We ran PBEsol+DMFT on La₂Mn₂O₃S₂ (I4/mmm) (remark: not the ground state) and found that its max. long-lived d moment (PM state) is 4.776 μB and its largest unscreened (instantaneous) d-shell local moment is 4.800 μB.